DFT results

1. CuCd2GaS4 in I-4: DFT (LDA) electron effective mass 0.08 electron masses
2. YGaSe2 in R-3m: DFT (r2SCAN) electron effective mass 0.57 electron masses